DFT results

Pb<sub>3</sub>S (space group No. 129) / PET-MAD, harmonic, on a structure that the potential relaxed and DFT didn't / MLIP-predicted lowest ω<sub>opt</sub>(Γ) (< 0 if imaginary): -1 cm⁻¹ / ML-potential frequency of the top Gamma-point phonon excluding the LO shift: 235 cm⁻¹ / lowest cell-doubling zone-boundary phonon frequency (MLIP, imaginary modes shown as negative): -23 cm⁻¹ / most negative phonon frequency (MLIP, 0 if no imaginary modes): -23 cm⁻¹ / phonon ω<sub>max</sub> (MLIP): 236 cm⁻¹
SnOS (space group P2/m) / PET-MAD, harmonic, on a structure that the potential relaxed and DFT didn't / MLIP-predicted lowest ω<sub>opt</sub>(Γ) (< 0 if imaginary): -16 cm⁻¹ / ML-potential frequency of the top Gamma-point phonon excluding the LO shift: 761 cm⁻¹ / lowest cell-doubling zone-boundary phonon frequency (MLIP, imaginary modes shown as negative): -16 cm⁻¹ / most negative phonon frequency (MLIP, 0 if no imaginary modes): -16 cm⁻¹ / phonon ω<sub>max</sub> (MLIP): 764 cm⁻¹
PtLu<sub>2</sub>O<sub>5</sub> (space group No. 156) / PET-MAD, harmonic, on a structure that the potential relaxed and DFT didn't / MLIP-predicted lowest ω<sub>opt</sub>(Γ) (< 0 if imaginary): 63 cm⁻¹ / ML-potential frequency of the top Gamma-point phonon excluding the LO shift: 718 cm⁻¹ / lowest cell-doubling zone-boundary phonon frequency (MLIP, imaginary modes shown as negative): 36 cm⁻¹ / most negative phonon frequency (MLIP, 0 if no imaginary modes): 0 cm⁻¹ / phonon ω<sub>max</sub> (MLIP): 734 cm⁻¹ / ⟨ω<sub>ph</sub>⟩ (ML potential): 341 cm⁻¹
Ga<sub>3</sub>Ca<sub>3</sub>As<sub>4</sub> (space group No. 10) / PET-MAD, harmonic, on a structure that the potential relaxed and DFT didn't / MLIP-predicted lowest ω<sub>opt</sub>(Γ) (< 0 if imaginary): 51 cm⁻¹ / ML-potential frequency of the top Gamma-point phonon excluding the LO shift: 279 cm⁻¹ / lowest cell-doubling zone-boundary phonon frequency (MLIP, imaginary modes shown as negative): 25 cm⁻¹ / most negative phonon frequency (MLIP, 0 if no imaginary modes): 0 cm⁻¹ / phonon ω<sub>max</sub> (MLIP): 281 cm⁻¹ / ⟨ω<sub>ph</sub>⟩ (ML potential): 156 cm⁻¹
BaLaNbO5 (space group P-1) / PET-MAD, harmonic, on a structure that the potential relaxed and DFT didn't / MLIP-predicted lowest ω<sub>opt</sub>(Γ) (< 0 if imaginary): 36 cm⁻¹ / ML-potential frequency of the top Gamma-point phonon excluding the LO shift: 820 cm⁻¹ / lowest cell-doubling zone-boundary phonon frequency (MLIP, imaginary modes shown as negative): 20 cm⁻¹ / most negative phonon frequency (MLIP, 0 if no imaginary modes): 0 cm⁻¹ / phonon ω<sub>max</sub> (MLIP): 824 cm⁻¹ / ⟨ω<sub>ph</sub>⟩ (ML potential): 288 cm⁻¹
CuWO3 (space group P4mm) / PET-MAD, harmonic, on a structure that the potential relaxed and DFT didn't / MLIP-predicted lowest ω<sub>opt</sub>(Γ) (< 0 if imaginary): -124 cm⁻¹ / ML-potential frequency of the top Gamma-point phonon excluding the LO shift: 1045 cm⁻¹ / lowest cell-doubling zone-boundary phonon frequency (MLIP, imaginary modes shown as negative): -124 cm⁻¹ / most negative phonon frequency (MLIP, 0 if no imaginary modes): -124 cm⁻¹ / phonon ω<sub>max</sub> (MLIP): 1052 cm⁻¹
SnCu<sub>3</sub>O<sub>5</sub> (space group No. 4) / PET-OMat, harmonic, on a structure that the potential relaxed and DFT didn't / MLIP-predicted lowest ω<sub>opt</sub>(Γ) (< 0 if imaginary): 8 cm⁻¹ / ML-potential frequency of the top Gamma-point phonon excluding the LO shift: 699 cm⁻¹ / lowest cell-doubling zone-boundary phonon frequency (MLIP, imaginary modes shown as negative): 4 cm⁻¹ / most negative phonon frequency (MLIP, 0 if no imaginary modes): 0 cm⁻¹ / phonon ω<sub>max</sub> (MLIP): 709 cm⁻¹ / ⟨ω<sub>ph</sub>⟩ (ML potential): 311 cm⁻¹
WGa<sub>2</sub>N<sub>4</sub> (space group No. 122) / PET-MAD, harmonic, on a structure that the potential relaxed and DFT didn't / MLIP-predicted lowest ω<sub>opt</sub>(Γ) (< 0 if imaginary): 118 cm⁻¹ / ML-potential frequency of the top Gamma-point phonon excluding the LO shift: 945 cm⁻¹ / lowest cell-doubling zone-boundary phonon frequency (MLIP, imaginary modes shown as negative): 73 cm⁻¹ / most negative phonon frequency (MLIP, 0 if no imaginary modes): 0 cm⁻¹ / phonon ω<sub>max</sub> (MLIP): 945 cm⁻¹ / ⟨ω<sub>ph</sub>⟩ (ML potential): 425 cm⁻¹
Sr4SiSe2 (space group I-42d) / PET-MAD, harmonic, on a structure that the potential relaxed and DFT didn't / MLIP-predicted lowest ω<sub>opt</sub>(Γ) (< 0 if imaginary): 48 cm⁻¹ / ML-potential frequency of the top Gamma-point phonon excluding the LO shift: 251 cm⁻¹ / lowest cell-doubling zone-boundary phonon frequency (MLIP, imaginary modes shown as negative): 41 cm⁻¹ / most negative phonon frequency (MLIP, 0 if no imaginary modes): 0 cm⁻¹ / phonon ω<sub>max</sub> (MLIP): 265 cm⁻¹ / ⟨ω<sub>ph</sub>⟩ (ML potential): 118 cm⁻¹
LaCr3 (space group I4/mmm) / PET-OMat, harmonic, on a structure that the potential relaxed and DFT didn't / MLIP-predicted lowest ω<sub>opt</sub>(Γ) (< 0 if imaginary): 10 cm⁻¹ / ML-potential frequency of the top Gamma-point phonon excluding the LO shift: 348 cm⁻¹ / lowest cell-doubling zone-boundary phonon frequency (MLIP, imaginary modes shown as negative): 5 cm⁻¹ / most negative phonon frequency (MLIP, 0 if no imaginary modes): 0 cm⁻¹ / phonon ω<sub>max</sub> (MLIP): 348 cm⁻¹ / ⟨ω<sub>ph</sub>⟩ (ML potential): 197 cm⁻¹
Y<sub>2</sub>Ca<sub>2</sub>O<sub>5</sub> (space group No. 63) / PET-MAD, harmonic, on a structure that the potential relaxed and DFT didn't / MLIP-predicted lowest ω<sub>opt</sub>(Γ) (< 0 if imaginary): 21 cm⁻¹ / ML-potential frequency of the top Gamma-point phonon excluding the LO shift: 596 cm⁻¹ / lowest cell-doubling zone-boundary phonon frequency (MLIP, imaginary modes shown as negative): 14 cm⁻¹ / most negative phonon frequency (MLIP, 0 if no imaginary modes): 0 cm⁻¹ / phonon ω<sub>max</sub> (MLIP): 596 cm⁻¹ / ⟨ω<sub>ph</sub>⟩ (ML potential): 297 cm⁻¹
Mo<sub>2</sub>Sr<sub>2</sub>O<sub>5</sub> (space group No. 63) / PET-MAD, harmonic, on a structure that the potential relaxed and DFT didn't / MLIP-predicted lowest ω<sub>opt</sub>(Γ) (< 0 if imaginary): 17 cm⁻¹ / ML-potential frequency of the top Gamma-point phonon excluding the LO shift: 631 cm⁻¹ / lowest cell-doubling zone-boundary phonon frequency (MLIP, imaginary modes shown as negative): -67 cm⁻¹ / most negative phonon frequency (MLIP, 0 if no imaginary modes): -67 cm⁻¹ / phonon ω<sub>max</sub> (MLIP): 664 cm⁻¹